Calculated properties

Compound	Space group	Case	Theory	Remark	Result
L12 Pd3Au	-	(110) in-plane biaxial strain of -2%	PBEsol	-	average DOS within approximately ±0.2 eV of the Fermi level 1.253 states/eV per atom; ΔE vs. the undeformed cell 10.27 meV atom⁻¹; half-trace of the in-plane stress tensor (compression negative) -5.480 GPa
gallium(III) antimonide	-	nanosheet	PBE+D3(BJ)	doubtful	average DOS within approximately ±0.2 eV of the Fermi level 0.187 states/eV per atom
MnP-type NiSi	Pnma	-1% biaxial strain in the (001) plane	PBE	-	average DOS within approximately ±0.2 eV of the Fermi level 0.268 states/eV per atom; ΔE vs. the undeformed cell 2.453 meV atom⁻¹; half-trace of the in-plane stress tensor (compression negative) -3.238 GPa
rock-salt hafnium(III) nitride	-	-	RPBE	-	average DOS within approximately ±0.2 eV of the Fermi level 0.312 states/eV per atom; average Fermi velocity 10.74 10⁵ m/s
NbMoCo6	P-6m2	-	LDA	-	average DOS within approximately ±0.2 eV of the Fermi level 1.042 states/eV per atom; maximum atom-resolved spin moment 0.001 μ_B
dicobalt silicide	Fm-3m	-	PBE	-	average DOS within approximately ±0.2 eV of the Fermi level 1.411 states/eV per atom; average Fermi velocity 2.986 10⁵ m/s; electron spin polarization in an energy window around EF -38.23 %; maximum atom-resolved spin moment 0.250 μ_B
TaMoSe4	P-6m2	-	LDA	-	average DOS within approximately ±0.2 eV of the Fermi level 0.440 states/eV per atom
SnGe	P63/mmc	-	AM05	doubtful: it relaxed to a cell whose proportions differ from the given one's by over 8%	average DOS within approximately ±0.2 eV of the Fermi level 0.524 states/eV per atom; average Fermi velocity 10.55 10⁵ m/s
ordered SnS1.5Se0.5	P3m1	-	PBE+D3(BJ)	doubtful: it relaxed to a cell whose proportions differ from the given one's by over 8%	average DOS within approximately ±0.2 eV of the Fermi level 0.362 states/eV per atom
CrAlB3	Cm	under biaxial strain of -3% in the (001) plane, other dimensions fixed	SCAN	doubtful	average DOS within approximately ±0.2 eV of the Fermi level 0.142 states/eV per atom
Pb2NbTiO6	P4mm	-	LAK	-	average DOS within approximately ±0.2 eV of the Fermi level 0.326 states/eV per atom
ZrTiVSi3	Amm2	-	PBEsol	-	average DOS within approximately ±0.2 eV of the Fermi level 0.474 states/eV per atom